Computed values

r2SCAN meta-GGA predicts that Ba2LaTaO6 (R-3) has a highest polar LO phonon frequency of 657 cm^-1.